- Al2Ba3Ge2 (space group Immm, no. 71): PBEsol ΔEf -0.51 eV per atom